{"compound": "Na5Li2P5O16", "space_group": "C2/c, monoclinic", "method": "r2SCAN+rVV10", "calculated energy gap [eV]": 5.6}
{"compound": "PdCl2 (palladium chloride)", "space_group": "C2/m, monoclinic", "method": "hybrid DFT (HSE06)", "calculated energy gap [eV]": 2.2}